formula, space group, case, functional, result
CsCNS, Pnma, +2.4% shear strain between [010] and [001], PBEsol, lowest ω_opt(Γ) (< 0 if imaginary) 28.72 1/cm; average electronic part of the relative permittivity 2.927; directionally averaged long-wavelength refractive index 1.711
trigonal Cd2AsBr, "P3m1, no. 156", under biaxial strain of +0.5% in the (0001) plane, PBE, lowest ω_opt(Γ) (< 0 if imaginary) 27.93 1/cm